Formula; Space group; Case; Functional; Result
Nb3Cr; Immm; -; HSE06; volume 16.3 Å³/atom
Zr3Ti3Sn2Ge; P-62m; -; PBEsol; bulk modulus 126 GPa
trigonal Ag3Ga2; P-3m1; -; r2SCAN; "density 8.180 g/cm³; mean distance to the nearest neighbour 2.607 Å; lattice constant a 4.546 Å; lattice constant c 5.251 Å; mean distance from the Ag site to its first shell of neighbours 2.844 Å"
SbS2; Pa-3; -; rev-vdW-DF2; energy of formation -0.10 eV/atom
trigonal Pb2S5Se3W2; P3m1; 2 GPa; r²SCAN+rVV10; density of states within about 0.4 eV of the Fermi level 0.395 states/eV per atom
tetragonal FeNi5PdPt; P4/mmm; -; LDA; net moment 0.79 μB/atom
PdTe5; C2/m; -; PBEsol; density of states within about 0.2 eV of the Fermi level 0.283 states/eV per atom
rhombohedral GeO3Sn; R-3; -; PBEsol0; calculated band gap 3.37 eV